Formula	Space group	Case	Theory	Result
Ga₃Al₂P₃Sb₂	Cm	S replacing P (site 2 of 2), substitution level 1/9	PET-OMat-S (machine-learned potential)	substitutional energy -0.07 eV
YSc₂Pd₄In(10-10) surface	R-3m	5.4 Å thick	PBEsol	electronic DOS in a window of about ±0.2 eV centered on the Fermi energy 0.717 states/eV per atom